First-principles data

Calculations on In–As bond cleavage in In(OH)$_{2}$(H$_{2}$O)-AsH$_{2}$ (a cluster model of InAs) by H$_{2}$SO$_{4}$ in aqueous solution (3 further explicit waters, etchant at 1 mol/L, its parts already together, a path on which the metal first binds the new group) with r2SCAN-D4/SMD//B3LYP-D4 (remark: this method missed its lab check; the metal has fewer neighbors than in many solids, so may react far more easily than its film; the metal may hold too few waters; ωB97M-V's barriers on metals are below measured ones) yield a Gibbs energy barrier at 25 °C (largest rise from the reactants or any minimum reached first) of 89.8 kJ/mol and a log10 of the Eyring rate per bond in s⁻¹ (25 °C, 1 mol/L of preassociated etchant) of -2.9.

Calculations on an In atom (bonded to 6 O at 2.09 to 2.19 Å) in a-InGaZnO$_{4}$ model prepared by cooling at 270 K/ps (defect-free, quenched sample 7) with HSE06 on r2SCAN geometries (remark: such values missed their lab check, which had only other elements; a learned potential made the glass; the sign means little, as η is near 1) yield a quadrupole coupling C_Q of ¹¹⁵In of 148 MHz.